| formula | case | theory | remark | result |
|---|---|---|---|---|
| amorphous In-Ga-Zn oxide (In:Ga:Zn = 2:3:1) | Ga atom (bonded to 4 O at 1.83 to 1.86 Å) (the lower in coupling of 2 such), defect-free, quenched sample 1 | LAK on r²SCAN geometries | such values missed their lab check; a learned potential made the glass | gallium-71 quadrupolar coupling C_Q -17.1 MHz |
| InGaZnO4 (amorphous, low density, 4.75 g/cm³) | Ga atom (bonded to 5 O at 1.82 to 2.08 Å), undefected host, quenched structure no. 4 | HSE06 on r²SCAN geometries | such values missed their lab check; a learned potential made the glass | gallium-71 quadrupolar coupling C_Q -19.3 MHz |
| a-InGaZnO (In:Ga:Zn = 1:3:2) | Ga atom (bonded to 4 O at 1.82 to 1.86 Å) (the higher in coupling of 2 such), undefected host, quenched structure no. 4 | DFT (r2SCAN) | such values missed their lab check; a learned potential made the glass | gallium-71 quadrupolar coupling C_Q 13.5 MHz; EFG asymmetry parameter η 0.48 |
| Ga2O3 in the amorphous phase | Ga atom (neighbours O at 1.86, 1.88, 2.05 and 2.15 Å; H at 1.64 Å; nearest metal Ga at 3.07 Å; 1.64 Å from the defect) at an O vacancy holding one H (charge +1; as H on metal; the missing O was bonded to 3 Ga; nearest metals Ga at 1.8 Å, Ga at 1.8 Å, Ga at 2.6 Å, Ga at 3.1 Å and Ga at 3.4 Å) | LAK on r²SCAN geometries | such values missed their lab check; a learned potential made the glass | gallium-71 quadrupolar coupling C_Q 15.5 MHz; EFG asymmetry parameter η 0.86 |
| a-InGaZnO (In:Ga:Zn = 1:1:4) | Ga atom (bonded to 4 O; 3.53 Å from the defect) at interstitial H (charge +1; as a hydroxyl; nearest metals Ga at 2.4 Å, Zn at 2.6 Å, In at 2.6 Å, Ga at 3.1 Å and Ga at 3.5 Å) | LAK on r²SCAN geometries | such values missed their lab check; a learned potential made the glass | gallium-71 quadrupolar coupling C_Q -15.7 MHz |
| amorphous GaZnO_x (Ga/Zn = 5/1) | Ga atom (bonded to 4 O at 1.83 to 1.92 Å), undefected host, quenched structure no. 2 | DFT (r2SCAN) | such values missed their lab check; a learned potential made the glass | gallium-71 quadrupolar coupling C_Q -11.3 MHz; EFG asymmetry parameter η 0.23 |
| amorphous InGaO_x (In/Ga = 1/1) | Ga atom (bonded to 4 O; 3.94 Å from the defect) at an O vacancy (charge 0; the missing O was bonded to 1 In and 2 Ga; nearest metals Ga at 1.5 Å, Ga at 1.6 Å, In at 2.3 Å, In at 3.5 Å and Ga at 3.6 Å) | DFT (r2SCAN) | such values missed their lab check; a learned potential made the glass; includes a lasting rearrangement of the glass; the sign means little, as η is near 1 | gallium-71 quadrupolar coupling C_Q 6.8 MHz; EFG asymmetry parameter η 0.93 |